{"formula": "monoclinic HfO2", "sg": "P2_1/c, #14", "case": "pair made of niobium on the hafnium site and magnesium on the hafnium site, charge 0, spin 1/2, about C1 symmetry, nucleus: Hf with 7 O at 2.03 to 2.23 Å, 2.17 Å from the atom with the most spin", "xc": "HSE06", "remark": "this charge is never the stable one; the isotropic part lacks core polarization", "isotropic component of the ¹⁷⁷Hf hyperfine tensor [MHz]": -19.0, "axial part (A∥ − A_iso)/2 of the ¹⁷⁷Hf hyperfine tensor [MHz]": -0.84}